Simulation summary

When Si diffusion along the Σ7 (321)[-111] symmetric tilt grain boundary in fcc Al is calculated with r²SCAN (remark: this method missed its lab check), the segregation energy from the energetically most favorable site in bulk aluminum (negative if exothermic) is -0.37 eV.